Calculated properties

Formula	Symmetry	Method	Site moments (Ta) [μB]	Site moments (Mn) [μB]	Site moments (Ir) [μB]	Site moments (Pt) [μB]
TaMnIrPt	Pmmm, No. 47	DFT (r2SCAN)	-0.42	3.36	0.11	0.05